{"compound": "ScInW2O8", "space_group": "P-3m1", "method": "HSE06", "lattice parameter a [Å]": 5.853, "lattice constant c [Å]": 7.548, "mass per unit volume [g/cm3]": 4.860, "nearest-neighbor distance averaged over all atoms [Å]": 1.901, "mean bond length at the W site for 4-fold coordination [Å]": 1.777}
{"compound": "HfSeHI", "space_group": "R3m", "method": "HSE06+D3", "lattice parameter a [Å]": 3.635, "lattice constant c [Å]": 21.34, "mass per unit volume [g/cm3]": 7.861, "nearest-neighbor distance averaged over all atoms [Å]": 2.436, "mean bond length at the Se site for 6-fold coordination [Å]": 2.716}
{"compound": "tetradymite-type Bi2Se2Te", "system": "Er incorporated on the Bi sublattice, 1 of 14 replaced", "method": "rVV10", "lattice parameter a [Å]": 4.319, "lattice constant c [Å]": 29.70, "average of the 6 shortest interatomic distances from the doping site [Å]": 3.025, "per-atom volume change ΔV/V_0 [%]": -0.301}
{"compound": "Al3Cu2Ba", "space_group": "P6/mmm, no. 191", "system": "Ni incorporated on the Cu sublattice, 1 of 12 replaced", "method": "r2SCAN", "lattice parameter a [Å]": 5.647, "lattice constant c [Å]": 4.150, "average of the 6 shortest interatomic distances from the doping site [Å]": 2.585, "per-atom volume change ΔV/V_0 [%]": -0.387}
{"compound": "Heusler Ni2LiGe", "system": "Zn incorporated on the Ni sublattice, 1 of 16 replaced", "method": "r2SCAN", "lattice parameter a [Å]": 5.644, "average of the 8 shortest interatomic distances from the doping site [Å]": 2.493, "per-atom volume change ΔV/V_0 [%]": 1.483}
{"compound": "SrB2C2", "space_group": "I4/mcm, no. 140", "system": "Ga incorporated on the B sublattice, 1 of 16 replaced", "method": "r2SCAN", "lattice parameter a [Å]": 5.475, "lattice constant c [Å]": 8.158, "average of the 3 shortest interatomic distances from the doping site [Å]": 1.843, "per-atom volume change ΔV/V_0 [%]": 3.167}
{"compound": "Mn8Ta3Hf", "space_group": "P3m1, no. 156", "system": "Co incorporated on the Mn sublattice (site 4 of 4), 4.17% Co substitution", "method": "r2SCAN", "remark": "doubtful: the cells may be in different spin or electronic states, so their differences needn't come from the stated change", "lattice parameter a [Å]": 4.963, "lattice constant c [Å]": 7.927, "average of the 6 shortest interatomic distances from the doping site [Å]": 2.438, "per-atom volume change ΔV/V_0 [%]": -1.240}
{"compound": "Ir2HfSc2", "space_group": "P-3m1, no. 164", "method": "r2SCAN", "lattice parameter a [Å]": 4.475, "lattice constant c [Å]": 5.680, "mass per unit volume [g/cm3]": 11.01, "nearest-neighbor distance averaged over all atoms [Å]": 2.759, "minimum nearest-neighbour distance [Å]": 2.738}
{"compound": "AlZrHf2", "space_group": "P4/mmm, no. 123", "system": "Si incorporated on the Al sublattice, 1 of 8 replaced", "method": "r2SCAN", "lattice parameter a [Å]": 4.331, "lattice constant c [Å]": 4.330, "average of the 12 shortest interatomic distances from the doping site [Å]": 3.034, "per-atom volume change ΔV/V_0 [%]": -0.654}
{"compound": "Zr2Co6B", "space_group": "Fm-3m", "system": "Fe substituting for Co, 1 in 24", "method": "r2SCAN", "lattice parameter a [Å]": 7.529, "average distance from the impurity site to its closest neighbour [Å]": 1.972, "per-atom volume change ΔV/V_0 [%]": 0.285}
{"compound": "AuCoS2", "space_group": "R-3m", "system": "Mn substituting for Co, 1 in 7", "method": "r2SCAN", "lattice parameter a [Å]": 3.378, "lattice constant c [Å]": 20.84, "average of the 6 shortest interatomic distances from the doping site [Å]": 2.375, "per-atom volume change ΔV/V_0 [%]": 2.035}
{"compound": "MgHgSe2", "space_group": "P1", "method": "r2SCAN", "lattice parameter a [Å]": 4.043, "cell parameter along the b axis [Å]": 6.686, "lattice constant c [Å]": 8.159}